{"compound": "N vacancy in the vicinity of the a-Si₃N₄/a-Al₂O₃ interface", "system": "1.2 Å into the amorphous Si3N4 from interface 2, at a site bonded to 3 Si", "method": "DFT-HSE06", "remark": "one site in one model; a metastable level; the defect moves or rebonds away from this site; this method missed its lab check; includes rebonding", "Franck–Condon (vertical) transition level from charge 0 to +1, above Ev of a-Si₃N₄ [eV]": 0.87, "lattice relaxation energy following the vertical 0 → +1 transition [eV]": 1.59, "mass-weighted atomic displacement on charge capture or emission, ΔQ (+1/0) [amu^½ Å]": 2.7}
{"compound": "rutile germania", "space_group": "#136", "system": "substitutional Au impurity at the Ge site (Au_Ge), net spin 1 μB at charge 0 and 2 μB at charge -1", "method": "DFT-HSE06", "mass-weighted structural difference ΔQ = (Σ mi ΔR_i²)^½ between charge states 0 and -1 [amu^½ Å]": 1.26, "largest shift in atomic position between the relaxed 0 and -1 charge states [Å]": 0.11}
{"compound": "gas-phase dissociative ionization e⁻ + Se(NEt2)(OH) → Se(NEt2) + OH⁺ + 2 e⁻", "method": "PBE0-D3(BJ)//ωB97X-D3(BJ)", "remark": "not checked against measurements", "0 K thermochemical threshold energy [eV]": 15.43}
{"compound": "zinc(II) oxide", "system": "substitutional Rh impurity at the Zn site (Rh_Zn), charge +2, spin 1/2, about Cs symmetry, nucleus: O with 1 Rh at 1.89 Å and 3 Zn at 2.06 to 2.11 Å, 1.89 Å from the atom with the most spin", "method": "r2SCAN on HSE06 geometries", "remark": "in a test radical the isotropic part was over 25% off the all-electron value", "isotropic ¹⁷O hyperfine constant A_iso [MHz]": -14.8, "anisotropic ¹⁷O hyperfine coupling constant b (A∥ = a + 2b) [MHz]": -15.1}
{"compound": "bixbyite indium(III) oxide", "space_group": "#206", "system": "substitutional Na impurity at the In site (Na_In), charge -2, S6 symmetry, local vibrational mode: the only one, 2-fold degenerate, in a phonon gap", "method": "DFT-r2SCAN", "remark": "its lab check passed, but had no case like this; may lie within the host's longitudinal optical band", "harmonic frequency [1/cm]": 273}
{"compound": "In-Zn-O in the amorphous phase (In:Zn at. ratio 1:3)", "system": "Zn atom (bonded to 4 O; 2.94 Å from the defect) at an O vacancy (charge +2; the missing O was bonded to 4 Zn; nearest metals Zn at 1.9 Å, Zn at 2.1 Å, Zn at 2.4 Å, Zn at 2.9 Å and Zn at 2.9 Å)", "method": "HSE06 on r2SCAN geometries", "remark": "such values missed their lab check; a learned potential made the glass; the sign means little, as η is near 1", "⁶⁷Zn C_Q [MHz]": 20.1}
{"compound": "silicon", "system": "pair made of substitutional Al and substitutional B (Al_Si–B_Si), net spin 1 μB at charge -1 and 0 μB at charge -2", "method": "DFT-HSE06", "remark": "the pair isn't bound at some charges; such values missed their lab check", "energy of the effective phonon mode at charge -1, 1D configuration coordinate for the -1/-2 transition [meV]": 32, "reorganisation energy λ for q = -2, starting at the q = -1 equilibrium geometry [eV]": 0.16, "S (q = -2, from the q = -1 geometry)": 3.9, "energy of the effective phonon mode at charge -2, 1D configuration coordinate for the -1/-2 transition [meV]": 41, "0 K emission peak width (FWHM) for capture of a CBM electron by the -1 charge state [eV]": 0.19}
{"compound": "atomic F adsorbed on Al/Cu-terminated θ-CuAl2(101)", "method": "detailed balance with unit sticking on RPBE//rev-vdW-DF2", "remark": "the same calculation in rev-vdW-DF2 missed its lab check on binding energies", "log10 k_des (s⁻¹) at 200 °C": -38.9, "log10 k_des (s⁻¹) at 300 °C": -29.7, "log10 k_des (s⁻¹) at 400 °C": -23.2}
{"compound": "bare InAs(110)", "system": "Si atom (in C3H9Si; bonded to 3 C, and to As of the surface) of the adsorbed product of the step SiMe3(NMe2) → SiMe3* + NMe2*, coverage 0.64 per nm²", "method": "HSE06 ΔSCF on r2SCAN+rVV10 geometries", "remark": "not checked against measurements; the product may have lower forms", "ΔBE(Si 2p3/2) vs. Si bonded to N and 3 C in Me3SiNMe2(g) [eV]": -0.95}
{"compound": "the reaction Rh(MeCp)(chd)* + O* → Rh(MeCp)* + cyclo[CH(O)CHCH2CH2CHCH]* on Rh(211) precovered with 7.9 O per nm²", "system": "1.78 nm² cell, chd: 1,3-cyclohexadiene", "method": "optB88-vdW//rev-vdW-DF2", "remark": "the same calculation in rev-vdW-DF2 missed its lab check on clean surfaces' barriers; the layer rearranges into a higher form than its reference, and a lower one may exist; the barrier may be too low, as DFT didn't follow the whole path; an earlier saddle may be higher; it binds differently on the clean surface; the clean surface's cell may differ in width", "TS energy shift, covered minus clean surface, gas-referenced [eV]": 2.25}
{"compound": "C on N's site with added H near the interface of Al2O3 on GaN(0001)", "system": "6.1 Å into the GaN from interface 2, the N face, (000-1), of GaN against Al2O3", "method": "DFT-r2SCAN", "remark": "one site in one model; one charge is only metastable; the passivant doesn't stay bonded at the defect; the same calculation in HSE06 missed its lab check", "(+1/0) charge transition level above the VBM of GaN [eV]": -0.68}
{"compound": "bare Ag(111)", "system": "surface Ag atom (bonded to 9 Ag, and to Ti of the adsorbate; level with the adsorbate-free surface's top heavy atom; one of 2 alike) beside the adsorbed product of the step TiCl4 → TiCl3* + Cl*, coverage 0.87 per nm²", "method": "r2SCAN on r2SCAN+rVV10 geometries", "remark": "the product may have lower forms", "Q_Bader of Ag (ground state) [e]": 0.02, "Bader charge of Ag with the core hole (hole charge included) [e]": 0.44, "range of initial-state Ag 3d5/2 core-level shifts among like atoms (max − min) [eV]": 0.08}
{"compound": "AlH₂(ads) → AlH(ads) + H(ads) on Al-terminated D023-ZrAl₃(110)", "method": "optB88-vdW//rev-vdW-DF2", "remark": "this method puts whole depositions too far uphill", "ΔEr (each adsorbed species calculated separately) [eV]": 0.05}
{"compound": "WC", "space_group": "P-6m2", "system": "Fe on W's site", "method": "RPBE on r2SCAN geometries", "remark": "not checked against measurements", "dissolution energy of Fe with elemental bulk Fe and W as reference states [eV]": 1.96}
{"compound": "Te-doped 2H-MoS₂ (P63/mmc, 6.25% of S sites substituted, 2.3×10²¹ cm⁻³)", "system": "bulk layered crystal, periodic array of neutral dopants, at the undoped r2SCAN+rVV10 lattice, no spin-orbit coupling", "method": "TASK on r2SCAN+rVV10 geometries", "remark": "not checked against measurements", "energy of the conduction valley at K relative to the valley between Γ and K (undoped host) [eV]": -0.072, "change on doping in the energy of the conduction valley at K relative to the valley between Γ and K [eV]": 0.160}
{"compound": "wurtzite AlN(0001) capacitor with short-circuited Al(111) electrodes", "system": "12 cation planes thick, fcc Al strained to fit the film, abrupt single-domain model, planes counted from the interface that the polarization points away from", "method": "r2SCAN+rVV10", "remark": "not checked against measurements; an electrode reconstructed", "out-of-plane polar cation–anion displacement in cation layer 7 [Å]": 0.59, "out-of-plane polar cation–anion displacement in cation layer 8 [Å]": 0.59, "out-of-plane polar cation–anion displacement in cation layer 9 [Å]": 0.59, "out-of-plane polar cation–anion displacement in cation layer 10 [Å]": 0.59, "out-of-plane polar cation–anion displacement in cation layer 11 [Å]": 0.59, "out-of-plane polar cation–anion displacement in cation layer 12 [Å]": 0.62}
{"compound": "hydroxylated monoclinic HfO₂(-111) surface bearing 2.3 terminal OH and 2.3 bridging OH per nm²", "system": "reaction O-H* + NbCl5 → O-NbCl4* + HCl (first ligand exchange), 1.31 nm² cell", "method": "r2SCAN+rVV10", "remark": "not checked against measurements", "energy of reaction ΔEr at the most favourable site studied (reactants and products both separated) [eV]": -2.15}
{"compound": "reduced-density amorphous InGaZnO₄ (ρ = 4.75 g cm⁻³)", "system": "O atom (neighbours Ga at 1.84 Å (which has 3 O), Ga at 1.88 Å (4 O), Zn at 2.17 Å (5 O); 2.23 Å from the defect) at an O vacancy with one H 3.6 Å away (charge 0; as H on metal; the missing O was bonded to 1 In, 2 Ga and 1 Zn; the metals nearest to the vacant site are Ga at 1.8 Å, Zn at 2.7 Å, Ga at 3.0 Å, Ga at 3.4 Å and Ga at 3.7 Å)", "method": "DFT-r2SCAN", "remark": "a learned potential made the glass; this form is never the stable one in HSE06", "local s spin magnetization inside the PAW sphere [electrons]": 0.011, "p contribution to the atom's net spin in its projector augmented-wave (PAW) sphere [electrons]": 0.087}
{"compound": "monoclinic ZrO2", "space_group": "P21/c", "system": "N on O's site next to Ti on Zr's site, charge 0, spin 1/2, on the O site with 3 Zr at a mean 2.09 Å, about C1 symmetry, nucleus: Ti with 6 O at 1.86 to 2.35 Å and 1 N at 1.96 Å, part of the defect, 1.96 Å from the atom with the most spin", "method": "PBEsol on HSE06 geometries", "remark": "this charge is never the stable one", "N↑ − N↓ in the atom's Voronoi cell [electrons]": -0.023}
{"compound": "a parallel bilayer of GaSe-type AlS on GaS in AbbA BccB stacking", "system": "sites lettered from the bottom, anions in capitals, strained to a common lattice", "method": "HSE06 on r2SCAN+rVV10 geometries", "remark": "not checked against measurements", "calculated band gap [eV]": 2.6}
{"compound": "five-coordinate site of α-AlF₃(01-12)", "system": "ligand transfer F* + BCl3 → Cl* + BFCl2, which hands Cl to a top Al atom (originally bonded to 5 F; already with 2 Cl in place of as many F), 1.92 nm² cell", "method": "r2SCAN+rVV10", "remark": "not checked against measurements", "energy of adsorption before the reaction step (negative if bound) [eV]": -1.11}
{"compound": "amorphous In-Ga-Zn-O (In:Ga:Zn = 2:1:2)", "system": "O atom (bonded to 1 In and 3 Zn; 3.05 Å from the defect) at interstitial H (charge +1; as a hydroxyl; nearest metals Zn at 2.3 Å, Ga at 2.5 Å, Zn at 2.5 Å, In at 2.7 Å and Ga at 2.9 Å)", "method": "DFT-r2SCAN", "remark": "such values missed their lab check; a learned potential made the glass", "¹⁷O QCC (C_Q) [MHz]": 2.90, "electric field gradient asymmetry parameter": 0.37}
{"compound": "(101) surface of α-cristobalite SiO₂ with a single-silanol density of 4.9 nm⁻²", "system": "surface O atom (bonded to H and Si, and to In of the adsorbate; donating an H bond to O; 0.1 Å below the adsorbate-free surface's top heavy atom) beside intact adsorbed InI3, coverage 0.61 per nm²", "method": "r2SCAN on r2SCAN+rVV10 geometries", "Q_Bader of O (ground state) [e]": -1.49, "Bader charge of O with the core hole (hole charge included) [e]": -1.06}
{"compound": "bare Mo(110)", "system": "band of the Mo-F stretch of F bonded to Mo and W (one mode per cell) at the reacting site after the step WF5* → WF4* + F* (earlier: WF6 dissociates at its bond to F), 1.1 nm² cell", "method": "r2SCAN+rVV10", "remark": "not checked against measurements; other bonds also changed, which the equation doesn't show; the product may have lower forms", "per-cell infrared absorption intensity for light polarized normal to the surface [km/mol]": 2.6}